With r²SCAN, we obtain for K3ClI2 [P-3m1] (+2.4% (11-20) biaxial strain, out-of-plane dimension fixed) a lowest q = 0 optical phonon frequency ν_opt (minus sign if imaginary) of 39.62 cm-1, an average high-frequency dielectric constant of 2.548 and a direction-averaged n(0) of 1.596.
With PET-OMat-S (machine-learned potential), we obtain for RuCo3GeSi3 [R3] a lowest q = 0 optical phonon frequency ν_opt (minus sign if imaginary) of 143.9 cm-1.
Calculations on TaAs [P-6m2] (+1.5% biaxial strain in the (0001) plane) with GGA-PBE yield a lowest q = 0 optical phonon frequency ν_opt (minus sign if imaginary) of 233.9 cm-1.
With GGA-PBEsol, we obtain for RuCuAl2 [P4/mmm] a lowest q = 0 optical phonon frequency ν_opt (minus sign if imaginary) of 125.2 cm-1.
Calculations on ZnS [P63mc] (in the ZnSe lattice) with GGA-PBEsol yield a lowest q = 0 optical phonon frequency ν_opt (minus sign if imaginary) of 78.08 cm-1 and an average high-frequency dielectric constant of 6.182. In the lab, unstrained ZnS (phase not stated) shows an electronic permittivity of 5.13.
Calculations on CsCl-type ScRu (+3% strain applied along the [110] axis) with SevenNet-l3i5 (machine-learned potential) yield a lowest q = 0 optical phonon frequency ν_opt (minus sign if imaginary) of 152.9 cm-1.
Calculations on zincblende GaAs (+0.8% strain applied along the [110] axis) with DFT-LDA yield a lowest q = 0 optical phonon frequency ν_opt (minus sign if imaginary) of 269.6 cm-1.
With DFT-LDA, we obtain for Rb4TiSe4 [P-43m] a lowest q = 0 optical phonon frequency ν_opt (minus sign if imaginary) of 27.71 cm-1.